DFT results

According to PET-MAD corrected by r2SCAN, by classical dynamics at 300 K, O6 Te1 Y2 (P42/mnm) (temperature: 1600) has a linear expansion coefficient α at room temperature from MD with a DFT-corrected force field of 1.1 10⁻⁶/K.

According to PET-MAD corrected by r2SCAN, by classical dynamics at 300 K, N2 Na1 Ta1 (R3) (temperature: 1200) has a linear expansion coefficient α at room temperature from MD with a DFT-corrected force field of 11.7 10⁻⁶/K.

At the PET-MAD corrected by r2SCAN, by classical dynamics at 300 K level, As1 N4 Pa3 (R-3m) (temperature: 1600) shows a linear expansion coefficient α at room temperature from MD with a DFT-corrected force field of 8.6 10⁻⁶/K.

According to PET-MAD corrected by r2SCAN, by classical dynamics at 300 K, Ge1 K1 Na3 Nb2 O12 Te1 (C2/m) (temperature: 1200) has a linear expansion coefficient α at room temperature from MD with a DFT-corrected force field of 9.2 10⁻⁶/K.

At the PET-MAD corrected by r2SCAN, by classical dynamics at 300 K level, O4 Pb1 Zr1 (P2/c) (temperature: 1600) shows a linear expansion coefficient α at room temperature from MD with a DFT-corrected force field of 5.7 10⁻⁶/K.